Computed values

We ran r2SCAN+rVV10 on Cu3PtTe2I3 (P-3m1) and found that its V/N is 27 Å3/atom.
When KAu (Pm-3m) is calculated with DFT-r2SCAN, the V/N is 30 Å3/atom.